Within PBEsol on r2SCAN+rVV10 geometries, layered-perovskite (Ruddlesden–Popper) Sr₅Ti₄O₁₃ with 2 Ti→Al substitutions and 1 O vacancy per 2 formula units (lowest arrangement found, stress-free, space group C2, the ideal Ruddlesden-Popper cell's axes a ≤ b) (remark: this method missed its lab check) is found to have a clamped-ion permittivity ε_∞,a of 5.24, an ε_∞ along b of 5.24 and an optical-frequency dielectric constant for E ∥ c of 5.10.

Within DFT (PBEsol), Sn-substituted perovskite SrHfO₃ (6 Sn on Hf sites per 8 formula units) (one quasi-random cell, stress-free, space group P-1, pseudocubic axes a ≤ b ≤ c) (remark: the same calculation in PBEsol on the r2SCAN+rVV10 structure missed its lab check) is found to have a clamped-ion permittivity ε_∞,a of 4.39, an ε_∞ along b of 4.42 and an optical-frequency dielectric constant for E ∥ c of 4.39.

La/Ga co-doped BaTiO₃ perovskite (2 La replacing Ba and 2 Ga replacing Ti per 8 f.u.) (one quasi-random cell, stress-free, space group Cm, pseudocubic axes a ≤ b ≤ c) was studied in DFT (PBEsol) (remark: the same calculation in PBEsol on the r2SCAN+rVV10 structure missed its lab check), where its clamped-ion permittivity ε_∞,a equals 6.01, its ε_∞ along b equals 5.89 and its optical-frequency dielectric constant for E ∥ c equals 5.89.

B1 MgO with 8 substitutional Be on the Mg sublattice per 16-formula-unit supercell (lowest arrangement found, stress-free, space group I41/a, pseudocubic axes a ≤ b ≤ c) was studied in DFT-LDA (remark: the same calculation in PBEsol on the r2SCAN+rVV10 structure missed its lab check; the rock-salt cell is probably only metastable; the rock-salt cell is far from its ideal form), where its clamped-ion permittivity ε_∞,a equals 2.97, its ε_∞ along b equals 2.97 and its optical-frequency dielectric constant for E ∥ c equals 2.97.